Computed values

compound	space group	case	measured	method	result
AsPRu	Pmn21	(001)-plane biaxial strain: +3%	-	PBEsol	elastic strain energy 33.75 meV atom⁻¹; mean in-plane stress σ_∥ (positive = tensile) 11.10 GPa
manganese cobalt germanide MnCo2Ge	Fm-3m	at 2.5 GPa	MnCo2Ge (Fm-3m) at ambient pressure: ordered moment 3.61 μB (for Mn, spin moment, neutron scattering)	PBEsol	electronic density of states near the Fermi level (within about 0.2 eV) 0.313 states/eV per atom; ⟨v_F⟩ 5.139 10⁵ m/s; spin polarisation near the Fermi level 97.53 %; maximum site-projected spin moment 2.973 Bohr magnetons